According to r2SCAN+D3(BJ), As substituting for Cu (AsCu) in CuSiO<sub>3</sub> (Pmma, orthorhombic) (site fraction 1/6) (remark: not the ground state) has a total magnetization of the cell of 4 μB and a maximum spin magnetic moment on a single atom of 0.695 μB.

According to HSE06, a neutral Eu-site vacancy (VEu) in Eu<sub>2</sub>Sn<sub>2</sub>O<sub>7</sub> (Fd-3m, cubic) (supercell of 44 atoms) has a total magnetization of the cell of 39 μB and a maximum spin magnetic moment on a single atom of 5.968 μB.